Compound	Symmetry	Case	Functional	Remark	Result
trigonal SrRuOsO₆	P312	-	PBEsol	doubtful	average volume per atom 13.6 Å3/atom
triclinic Y₅CS₅	P-1	neutral Y vacancy defect (site 2 of 3), 33-atom supercell, referenced to the pure elements	r2SCAN	-	formation energy E_f 3.89 eV
Hf2Zr2Co2In5	P2/m	neutral In-on-Hf antisite, 33-atom cell	SCAN+rVV10	-	density of states within about 0.4 eV of the Fermi energy 0.481 states/eV per atom
monoclinic Nb₂Ti₃C₅ (100)	C2/m	17.8 Å slab	PET-OMAD-S (machine-learned potential)	-	E_surf 3.94 J/m²